DFT results

## Ga2Ag2S3Te (C2, #5), biaxial ε_∥ = +1.5%, (010) plane
PBEsol results
lowest Γ-point phonon frequency excluding acoustic modes (imaginary reported as negative): 24.04 cm-1